Computed values

DFT-HSE06 predicts that BeIn2Al6SiN10 in P1 has a total magnetic moment per atom of 0.00 μ_B/atom.
r2SCAN+U gives Ni₄FeGeO₈ in R3m, no. 160 a volume of 10.1 Å³/atom.
r2SCAN+rVV10 gives GeSbAsSe5 in P21/c a total magnetic moment per atom of 0.00 μ_B/atom.
DFT-r2SCAN gives Ti6Cr6Ge5Sb in P-62m a volume of 15.6 Å³/atom.